DFT results

Crystal & Space group & Method & Remark & Result \\
\hline
Mg2LaNbO6 & I4/m & DFT-r2SCAN & doubtful & hole mass (harmonic mean over directions) 1.390 m_e \\
Al7As2Sb5 & R3m, No. 160 & DFT-PBEsol & - & hole mass (harmonic mean over directions) 0.207 m_e; shear modulus (Hill average) 30.97 GPa; Young's modulus (Hill average) 78.74 GPa; elastic constant C11 103.3 GPa; elastic constant C12 36.02 GPa \\
Al3PAs2 & Cmc21, No. 36 & DFT-PBEsol & - & hole mass (harmonic mean over directions) 0.346 m_e; shear modulus (Hill average) 40.00 GPa; Young's modulus (Hill average) 102.3 GPa; Poisson's ratio (Hill average) 0.279; Vickers hardness (empirical estimate) 6.040 GPa \\
BeHgGeS4 & I-4, No. 82 & mBJ & - & hole mass (harmonic mean over directions) 1.418 m_e \\
Sc2GaAl2N5 & I-4m2, No. 119 & DFT-r2SCAN & - & hole mass (harmonic mean over directions) 1.286 m_e \\
Zn3Al3SbAs2Se3 & Cm, No. 8 & DFT-PBEsol & - & hole mass (harmonic mean over directions) 0.232 m_e; shear modulus (Hill average) 31.97 GPa; Young's modulus (Hill average) 82.10 GPa; highest zone-centre vibration of the computed cell 363.4 cm⁻¹; energy of mixing from ZnAlAsSe and ZnAlSbSe in the R3m structure 1.197 meV/atom; Poisson's ratio (Hill average) 0.284 \\
KHBr2 & R-3m, No. 166 & DFT (LDA) & - & hole mass (harmonic mean over directions) 1.479 m_e \\
Cs3KH3Br & Pmmm, No. 47 & DFT-r2SCAN & doubtful & hole mass (harmonic mean over directions) 1.868 m_e \\
Mg2HgP2 & P3m1, No. 156 & DFT-PBEsol & doubtful: the gap is so narrow that the bands may be inverted & hole mass (harmonic mean over directions) 0.552 m_e \\
ordered Ga0.2Al0.8P & I-4m2, No. 119 & TASK & - & hole mass (harmonic mean over directions) 0.367 m_e \\
Al3P2As & Cm, No. 8 & DFT-PBEsol & - & hole mass (harmonic mean over directions) 0.332 m_e; shear modulus (Hill average) 43.59 GPa; Young's modulus (Hill average) 111.0 GPa; Poisson's ratio (Hill average) 0.274; Vickers hardness (empirical estimate) 6.582 GPa \\
K2AuH5 & I4mm, No. 107 & PBEsol+D3 & - & hole mass (harmonic mean over directions) 2.119 m_e; shear modulus (Hill average) 8.10 GPa; Young's modulus (Hill average) 20.87 GPa; elastic constant C11 25.29 GPa; elastic constant C12 12.13 GPa \\
Pb4MgS3Se2 & I4mm & DFT (LDA) & - & hole mass (harmonic mean over directions) 0.164 m_e \\
Fr2CuAgTiS4 & C222, No. 21 & r2SCAN+D3(BJ)-ATM & - & hole mass (harmonic mean over directions) 0.999 m_e \\
Sr2AgAs & R-3m & mBJ & - & hole mass (harmonic mean over directions) 1.616 m_e \\
InAlBAs3 & Cm & AM05 & - & hole mass (harmonic mean over directions) 0.126 m_e \\